Simulation summary

* InGaZnO₄ in a low-density amorphous state at 4.75 g/cm³, Zn atom (bonded to 4 O; 3.29 Å from the defect) at an O vacancy holding one H (charge +1; as H on metal; the missing O was bonded to 2 In and 1 Ga; nearest metals Ga at 1.8 Å, In at 2.3 Å, In at 2.4 Å, Ga at 3.3 Å and Zn at 3.4 Å): HSE06 on r²SCAN geometries (remark: such values missed their lab check; a learned potential made the glass) ⁶⁷Zn NMR quadrupolar coupling parameter C_Q 34.1 MHz
* amorphous In-Ga-Zn oxide (In:Ga:Zn = 1:3:6), Zn atom (bonded to 4 O; 3.25 Å from the defect) at an O vacancy holding one H (charge +1; as H on metal; the missing O was bonded to 1 Ga and 3 Zn; nearest metals Zn at 1.7 Å, Zn at 1.9 Å, Zn at 2.2 Å, Ga at 2.9 Å and Zn at 2.9 Å): HSE06 on r²SCAN geometries (remark: such values missed their lab check; a learned potential made the glass) ⁶⁷Zn NMR quadrupolar coupling parameter C_Q 21.0 MHz
* amorphous InGaZnO_x (In/Ga/Zn molar ratio 1/2/1), Zn atom (bonded to 4 O; 3.60 Å from the defect) at interstitial H (charge -1; as a hydroxyl; nearest metals Zn at 2.3 Å, Zn at 2.4 Å, Ga at 2.5 Å, In at 2.7 Å and In at 3.0 Å): r2SCAN (remark: such values missed their lab check; a learned potential made the glass; metals trap two of the electrons, and in HSE06 such forms are almost never as stable as charge +1) ⁶⁷Zn NMR quadrupolar coupling parameter C_Q 22.5 MHz, η_Q 0.70
* amorphous In-Ga-Zn oxide (In:Ga:Zn = 2:1:1), Zn atom (neighbours O at 1.95, 1.99 and 2.07 Å; H at 1.61 Å; nearest metal Zn at 2.79 Å; 1.61 Å from the defect) at interstitial H (charge -1; as H on metal; nearest metals Zn at 1.6 Å, In at 2.1 Å, Ga at 2.7 Å, Zn at 2.8 Å and In at 3.2 Å): r2SCAN (remark: such values missed their lab check; a learned potential made the glass; usually not the lowest form at this charge) ⁶⁷Zn NMR quadrupolar coupling parameter C_Q 22.7 MHz, η_Q 0.18
* amorphous InGaZnO_x (In/Ga/Zn molar ratio 5/1/6), Zn atom (bonded to 4 O at 1.93 to 2.13 Å), sample 4, generated by quenching, no defect introduced: HSE06 on r²SCAN geometries (remark: such values missed their lab check; a learned potential made the glass) ⁶⁷Zn NMR quadrupolar coupling parameter C_Q 26.9 MHz
* amorphous InGaZnO_x (In/Ga/Zn molar ratio 3/1/2), Zn atom (bonded to 5 O at 2.00 to 2.17 Å), sample 3, generated by quenching, no defect introduced: r2SCAN (remark: such values missed their lab check; a learned potential made the glass; the sign means little, as η is near 1) ⁶⁷Zn NMR quadrupolar coupling parameter C_Q -16.5 MHz, η_Q 0.92
* amorphous In-Zn-O with In:Zn = 1:2, Zn atom (bonded to 4 O; 3.92 Å from the defect) at an O vacancy (charge 0; the missing O was bonded to 2 In and 2 Zn; nearest metals In at 1.5 Å, Zn at 1.9 Å, In at 2.6 Å, Zn at 3.0 Å and Zn at 3.0 Å): r2SCAN (remark: such values missed their lab check; a learned potential made the glass) ⁶⁷Zn NMR quadrupolar coupling parameter C_Q 33.0 MHz, η_Q 0.47
* amorphous InGaZnO_x (In/Ga/Zn molar ratio 3/1/1), Zn atom (bonded to 4 O; 3.67 Å from the defect) at an O vacancy holding one H (charge -1; as H on metal; the missing O was bonded to 2 In and 1 Zn; nearest metals In at 1.6 Å, In at 2.1 Å, In at 2.2 Å, Zn at 2.6 Å and Zn at 3.1 Å): LAK on r²SCAN geometries (remark: such values missed their lab check; a learned potential made the glass; it may ionize in a larger cell; metals trap two of the electrons, and in HSE06 such forms are almost never as stable as charge +1) ⁶⁷Zn NMR quadrupolar coupling parameter C_Q 19.8 MHz
* amorphous InGaZnO_x (In/Ga/Zn molar ratio 2/3/1), Zn atom (bonded to 5 O; 3.02 Å from the defect) at an O vacancy holding one H (charge +1; as H on metal; the missing O was bonded to 1 In, 2 Ga and 1 Zn; nearest metals Ga at 2.0 Å, Ga at 2.2 Å, Zn at 2.2 Å, In at 2.6 Å and Ga at 2.9 Å): HSE06 on r²SCAN geometries (remark: such values missed their lab check; a learned potential made the glass; includes a lasting rearrangement of the glass) ⁶⁷Zn NMR quadrupolar coupling parameter C_Q 21.0 MHz
* amorphous In-Zn oxide (In:Zn = 2:1), Zn atom (neighbours O at 2.04, 2.04, 2.07 and 2.20 Å; H at 1.72 Å; nearest metal Zn at 2.86 Å; 1.72 Å from the defect) at an O vacancy holding two H (charge +2; as one H on metal and a hydroxyl; the missing O was bonded to 2 In and 2 Zn; nearest metals In at 2.0 Å, Zn at 2.1 Å, In at 2.7 Å, Zn at 3.3 Å and Zn at 3.4 Å): HSE06 on r²SCAN geometries (remark: such values missed their lab check; a learned potential made the glass) ⁶⁷Zn NMR quadrupolar coupling parameter C_Q -15.1 MHz, η_Q 0.41
* amorphous InGaZnO_x (In/Ga/Zn molar ratio 2/1/3), Zn atom (bonded to 5 O; 3.11 Å from the defect) at an O vacancy (charge 0; the missing O was bonded to 1 In and 2 Zn; nearest metals In at 1.2 Å, Zn at 2.3 Å, Zn at 2.4 Å, In at 3.0 Å and Zn at 3.1 Å): HSE06 on r²SCAN geometries (remark: such values missed their lab check; a learned potential made the glass; includes a lasting rearrangement of the glass) ⁶⁷Zn NMR quadrupolar coupling parameter C_Q -15.4 MHz
* amorphous InGaZnO_x (In/Ga/Zn molar ratio 1/3/2), Zn atom (bonded to 5 O; 2.50 Å from the defect) at an O vacancy (charge +2; the missing O was bonded to 1 In, 1 Ga and 2 Zn; nearest metals In at 2.4 Å, Zn at 2.5 Å, Zn at 2.8 Å, Ga at 3.0 Å and Ga at 3.3 Å): LAK on r²SCAN geometries (remark: such values missed their lab check; a learned potential made the glass) ⁶⁷Zn NMR quadrupolar coupling parameter C_Q 23.4 MHz
* amorphous InGaZnO_x (In/Ga/Zn molar ratio 4/2/3), Zn atom (bonded to 4 O; to 5 O without the defect; 2.73 Å from the defect) at an O vacancy (charge 0; the missing O was bonded to 1 In, 1 Ga and 1 Zn; nearest metals In at 1.4 Å, Zn at 1.9 Å, Zn at 2.7 Å, Ga at 3.1 Å and In at 3.4 Å): HSE06 on r²SCAN geometries (remark: such values missed their lab check; a learned potential made the glass) ⁶⁷Zn NMR quadrupolar coupling parameter C_Q 40.2 MHz
* amorphous In-Zn-O with In:Zn = 1:3, Zn atom (neighbours O at 1.93, 1.96, 2.16 and 2.30 Å; H at 1.63 Å; nearest metal Zn at 2.55 Å; 1.63 Å from the defect) at interstitial H (charge -1; as H on metal; nearest metals Zn at 1.6 Å, Zn at 1.8 Å, Zn at 1.8 Å, Zn at 2.5 Å and Zn at 3.3 Å): HSE06 on r²SCAN geometries (remark: such values missed their lab check; a learned potential made the glass; usually not the lowest form at this charge; the sign means little, as η is near 1) ⁶⁷Zn NMR quadrupolar coupling parameter C_Q -23.8 MHz, η_Q 0.97
* amorphous In-Zn-O with In:Zn = 1:1, Zn atom (bonded to 4 O at 1.90 to 2.19 Å), sample 2, generated by quenching, no defect introduced: LAK on r²SCAN geometries (remark: such values missed their lab check; a learned potential made the glass; the sign means little, as η is near 1) ⁶⁷Zn NMR quadrupolar coupling parameter C_Q 31.1 MHz
* amorphous InGaZnO_x (In/Ga/Zn molar ratio 2/1/2), Zn atom (bonded to 5 O at 1.91 to 2.35 Å), sample 2, generated by quenching, no defect introduced: LAK on r²SCAN geometries (remark: such values missed their lab check; a learned potential made the glass) ⁶⁷Zn NMR quadrupolar coupling parameter C_Q 16.6 MHz
* amorphous Ga-Zn oxide (Ga:Zn = 2:1), Zn atom (bonded to 5 O; 3.44 Å from the defect) at an O vacancy holding one H (charge -1; as H on metal; the missing O was bonded to 3 Ga; nearest metals Ga at 1.8 Å, Ga at 2.4 Å, Ga at 2.5 Å, Ga at 2.6 Å and Zn at 3.0 Å): HSE06 on r²SCAN geometries (remark: such values missed their lab check; a learned potential made the glass; metals trap two of the electrons, and in HSE06 such forms are almost never as stable as charge +1) ⁶⁷Zn NMR quadrupolar coupling parameter C_Q 27.7 MHz
* amorphous Ga-Zn-O with Ga:Zn = 1:1, Zn atom (bonded to 4 O at 1.93 to 2.01 Å), sample 2, generated by quenching, no defect introduced: LAK on r²SCAN geometries (remark: such values missed their lab check; a learned potential made the glass) ⁶⁷Zn NMR quadrupolar coupling parameter C_Q -14.0 MHz
* amorphous InGaZnO_x (In/Ga/Zn molar ratio 1/1/4), Zn atom (with a share of the trapped electrons; neighbours O at 1.97, 2.09 and 2.11 Å; nearest metal Zn at 2.42 Å; 1.53 Å from the defect) at an O vacancy holding one H (charge -1; as H on metal; the missing O was bonded to 4 Zn; nearest metals Zn at 1.5 Å, Zn at 1.7 Å, In at 2.1 Å, Zn at 2.7 Å and Zn at 3.3 Å): HSE06 on r²SCAN geometries (remark: such values missed their lab check; a learned potential made the glass; it may ionize in a larger cell; metals trap two of the electrons, and in HSE06 such forms are almost never as stable as charge +1) ⁶⁷Zn NMR quadrupolar coupling parameter C_Q 14.1 MHz, η_Q 0.65
* amorphous In-Zn-O with In:Zn = 1:5, Zn atom (bonded to 3 O and 1 H; to 4 O without the defect; 1.72 Å from the defect) at an O vacancy holding one H (charge +1; as H on metal; the missing O was bonded to 4 Zn; nearest metals Zn at 1.9 Å, Zn at 2.0 Å, Zn at 2.0 Å, Zn at 2.8 Å and Zn at 3.1 Å): HSE06 on r²SCAN geometries (remark: such values missed their lab check; a learned potential made the glass) ⁶⁷Zn NMR quadrupolar coupling parameter C_Q 14.4 MHz
* amorphous InGaZnO_x (In/Ga/Zn molar ratio 5/1/3), Zn atom (bonded to 5 O at 1.99 to 2.28 Å), sample 1, generated by quenching, no defect introduced: HSE06 on r²SCAN geometries (remark: such values missed their lab check; a learned potential made the glass) ⁶⁷Zn NMR quadrupolar coupling parameter C_Q 18.0 MHz